Computed values

Compound, Space group, Case, Theory, Remark, Result, experiment
monoclinic Al1 Mo2 O8 Rb1, "C2/m, no. 12", -, r2SCAN meta-GGA, -, calculated band gap 4.32 eV, -
orthorhombic Al1 In1 S3(100) slab, "Pnnm, no. 58", -, r²SCAN+rVV10, -, surface energy 0.12 J/m2, -
cubic B3 Ba1 Mo3(211) slab, "Pm-3n, no. 223", -, r2SCAN meta-GGA, -, work function 3.36 eV, -
GaP with 2×10¹⁶ cm⁻³ Mg at +0.43% strain, -, -, VASP (PBEsol), -, binding energy 44.5 meV; rms radius 2.55 nm, -
"4H-SiC:Al ([Al] = 10^19.3 cm⁻³, growth temperature 1600 °C, anion share 1)", -, -, HSE06 defect energies in mass action, -, log10 of the holes per cm³ 18.10; log10 of the compensating charge per cm³ 15.22; supersaturation -0.115 eV, -
NiBe3Al2, R-3m, -, r2SCAN meta-GGA, -, density 3.73 g/cm³; energy above competing phases -7 meV/atom; cohesive energy 4.18 eV/atom; states at Fermi level 0.26 per eV per atom, -
rhombohedral Ga7 Te8 Zn1, "R3m, no. 160", -, r2SCAN meta-GGA, -, volume 30.8 Å³/atom, -
NiGeTe, Pca21, (010) surface, RPBE, -, adsorption energy of H by RPBE 0.35 eV; adsorption energy of CO by RPBE -0.38 eV; adsorption energy of H less that of CO by RPBE 0.74 eV, -
orthorhombic Ge1 Se1, "Cmc21, no. 36", -, r²SCAN+D4, -, formation energy -0.21 eV/atom, Ge1 Se1 (Pnma): formation enthalpy = -50.3 kJ/mol (298.15 K)
"Si: the Si(001) surface with 1 Al and 3 H added, structure a361eb", -, -, our DFT code (PBEsol), -, energy from the start -1.40 eV, -
WRe2AlSi, I4mm, -, r2SCAN meta-GGA, -, density 14.34 g/cm³; energy above competing phases 47 meV/atom; cohesive energy 6.54 eV/atom; states at Fermi level 0.38 per eV per atom, -
cubic Cu1 Sb1 Y1, "F-43m, no. 216", -, r2SCAN meta-GGA, -, volume 22.2 Å³/atom, -
monoclinic Ir4 Os1 Rh6(112) slab, "C2/m, no. 12", -, RPBE, -, adsorption energy of N by RPBE -0.50 eV; adsorption energy of O by RPBE 0.36 eV; adsorption energy of N less that of O by RPBE -0.86 eV, -
rhombohedral B1 O3 Sn1, "R-3, no. 148", -, r2SCAN meta-GGA, -, net magnetic moment 0.00 μB/atom, -
Cr³⁺-activated Cs2KInF6 under 8 GPa, -, -, VASP and PySCF (embedded CASSCF), -, ²E level 2.444 eV; ⁴T2 absorption 1.849 eV; Stokes shift of ⁴T2 0.307 eV; emission energy 1.542 eV, -
"InAs, doped with 10^19.7 cm⁻³ Zn, grown at 800 °C with anion share 0.5 and 10^−2.5 bar of hydrogen, annealed at 375 °C", -, -, our DFT code (r²SCAN), "in holes, at the solubility limit", log10 of the doping limit per cm³ 20.33, -